First-principles data

Compound, Space group, Case, Functional, Mean density of states in a window of roughly ±0.2 eV centred on EF [states/eV per atom]
HfTiOS, P-3m1, -, HISS, 0.458
LaZrCo2Ge2, P-3m1, -, DFT (PBEsol), 0.699
BaPdPbSi2, I4mm, same cell size and shape as BaPdGeSi2, HSE06 hybrid DFT, 0.268
Zr6Sn2O, P-3m1, -, DFT (PBEsol), 0.894